Calculated properties

formula & symmetry & functional & remark & top optical phonon [cm⁻¹] \\
\hline
trigonal diniobium nitride & P$\bar{3}$m1 & DFT (PBE) & without LO-TO splitting & 524 \\